Computed values

With r²SCAN, we obtain for orthorhombic KLiO in #64 a magnetic moment per atom of 0.00 μ_B/atom. Calculations on orthorhombic O6PbTeTh in #19 with GGA-PBEsol yield a magnetic moment per atom of 0.00 μ_B/atom. Calculations on orthorhombic Al7GeMgSc3 in #47 with r²SCAN yield a magnetic moment per atom of 0.00 μ_B/atom. Calculations on monoclinic MoNO in #11 with r²SCAN yield a magnetic moment per atom of 0.00 μ_B/atom. With r²SCAN, we obtain for rhombohedral Al10C10Ca4Mg in #160 a magnetic moment per atom of 0.00 μ_B/atom. With r²SCAN, we obtain for cubic S4Sn3 in #221 a magnetic moment per atom of 0.00 μ_B/atom. Calculations on SrLaBiTe in P4/mmm with r2SCANh yield a magnetic moment per atom of 0.00 μ_B/atom. Calculations on rhombohedral Br3Cl4CsW3 in #146 with r²SCAN yield a magnetic moment per atom of 0.00 μ_B/atom. With HSE06+D3, we obtain for NaAlGe3 in Pnma a magnetic moment per atom of 0.00 μ_B/atom. With r2SCAN+U, we obtain for tetragonal CoK3O4 in #121 a magnetic moment per atom of 0.00 μ_B/atom. With r²SCAN, we obtain for tetragonal Al8As9Si15 in #115 a magnetic moment per atom of 0.00 μ_B/atom. With r²SCAN, we obtain for tetragonal O3PtZn2 in #115 a magnetic moment per atom of 0.00 μ_B/atom.